the gas-phase reaction Mn(EtCp)2 + HF → Mn(EtCp)F + EtCpH was studied in transition-state theory on ωB97M(2)//PBE0-D3(BJ) (remark: not checked against measurements; a ground state's spin is unsure; the products need a change of spin; the barrier from the reactants' complex may be much higher), where its log10 of the rate per molecule in s⁻¹ under 100 Pa of the co-reactant (200 °C) equals -13.4, its log10 of the rate per molecule in s⁻¹ under 100 Pa of the co-reactant (300 °C) equals -10.5 and its log10 of the rate per molecule in s⁻¹ under 100 Pa of the co-reactant (400 °C) equals -8.4.